{"formula": "In4AlN2P3", "sg": "R3m", "xc": "r2SCAN+SOC", "formation energy [eV atom⁻¹]": -0.2}
{"formula": "TaNb2Ru3Ni3Cu3", "sg": "P-1", "xc": "HSE12s", "volume per atom [A^3/atom]": 13}
{"formula": "Ta2WPtSe8", "sg": "P3m1", "xc": "rVV10", "DOS within ~0.4 eV of EF [states/eV per atom]": 0.564, "arithmetic mean of the Voigt and Reuss shear moduli [GPa]": 21.44, "E_VRH [GPa]": 55.20, "stiffness matrix element C11 [GPa]": 126.7, "stiffness matrix element C12 [GPa]": 39.35, "stiffness matrix element C13 [GPa]": 14.28}
{"formula": "RbKNa2SeS", "sg": "Imm2", "xc": "EV93", "calculated Eg (direct) [eV]": 2.958}
{"formula": "calcium lead sulfide (Ca3PbS4)", "sg": "P4/mmm", "case": "under 4 GPa", "xc": "DFT-r2SCAN", "unit-cell parameter a [Å]": 4.008, "lattice parameter c [Å]": 11.33, "D_calc [g/cc]": 4.156, "mean NN distance [Å]": 2.797, "minimum distance from Pb to its nearest neighbors [Å]": 2.834, "maximum first-shell Pb–neighbour separation r_max [Å]": 2.904}
{"formula": "CsInCl3", "sg": "Fm-3m", "xc": "DFT-PBEsol", "min. optical phonon freq. at Γ (imag. as negative) [cm⁻¹]": -28.93}
{"formula": "cadmium lead nitride (CdPbN2)", "sg": "I-42d", "xc": "DFT-r2SCAN", "volume per atom [A^3/atom]": 17}
{"formula": "Hf-Ti-Au compound HfTiAu2", "sg": "P4mm", "case": "under 2.5 GPa", "xc": "mBEEF", "DOS within ~0.2 eV of EF [states/eV per atom]": 0.483, "avg. Fermi velocity vF [10⁵ m/s]": 4.639}
{"formula": "Ta-Cr compound Ta5Cr", "sg": "C2/m", "xc": "r2SCAN+rVV10", "DOS within ~0.2 eV of EF [states/eV per atom]": 1.131}
{"formula": "NbSe2", "sg": "P42/mnm", "case": "at 2.5 GPa", "xc": "DFT-HSE06", "remark": "without LO-TO splitting", "highest optical phonon frequency at Γ [cm⁻¹]": 302}
{"formula": "indium gallium aluminum phosphide (InGaAl2P4)", "sg": "Pmm2", "xc": "vdW-DF-cx", "calculated band gap Eg [eV]": 1.5}
{"formula": "molybdenum tantalum niobium carbide (MoTa2NbC4)", "sg": "P4/mmm", "xc": "DFT-PBEsol", "formation energy [eV atom⁻¹]": -0.5}
{"formula": "Pt-Au compound PtAu4", "sg": "I4/m", "xc": "WC", "remark": "doubtful", "DOS within ~0.4 eV of EF [states/eV per atom]": 0.387}
{"formula": "lanthanum nickel aluminum silicide (La2Ni2AlSi)", "sg": "P4mm", "xc": "DFT-PBEsol", "bulk modulus B [GPa]": 64}
{"formula": "AuC2N3", "sg": "Cmcm", "case": "biaxially strained by -1.2% in the (001) plane", "xc": "evGW@r2SCAN", "calculated band gap Eg [eV]": 4.5}
{"formula": "sodium silver fluoride (NaAgF2)", "sg": "P63/mmc", "xc": "PBEsol+D3(BJ)", "volume per atom [A^3/atom]": 13}